Crystal  Space group  Case  Theory  Remark  Result
CsAsSe2  Pbca, orthorhombic  V_{Se}, Wyckoff site 8c, atomic coordinates 0.14, 0.03, 0.42  r2SCAN+rVV10 with HSE06 band edges  further charges may be stable  transition level ε(0/+) measured from the VBM 0.52 eV; transition level ε(0/+) measured down from the CBM 1.48 eV
NaCdAs (sodium cadmium arsenide)  Pnma, orthorhombic  V_{Na}  HSE  -  transition level ε(-/0) measured from the VBM 0.02 eV; transition level ε(-/0) measured down from the CBM 0.22 eV